OH⁻ formation via Sr atom loss upon electron attachment to gas-phase Sr(OH); PBE0-D3(BJ)//ωB97X-D3(BJ) (remark: not checked against measurements); thermochemical threshold energy at 0 K 2.50 eV
gas-phase dissociative ionization e⁻ + SeMe(NHMe) → Se(NHMe) + CH3⁺ + 2 e⁻; r2SCAN-D4//ωB97X-D3(BJ) (remark: not checked against measurements); thermochemical threshold energy at 0 K 12.19 eV
gas-phase dissociative electron attachment e⁻ + BMe2F → BMeF + CH3⁻; B2GP-PLYP-D3(BJ)//ωB97X-D3(BJ) (remark: not checked against measurements); thermochemical threshold energy at 0 K 4.48 eV
electron-attachment-induced cleavage of vapor-phase SnFBr into neutral SnF and the atomic bromine anion; r2SCAN-D4//ωB97X-D3(BJ) (remark: not checked against measurements); thermochemical threshold energy at 0 K 0.24 eV